## Y2ZrO5 [Pnma, no. 62]
r²SCAN results
electronic permittivity by r2SCAN: 4.67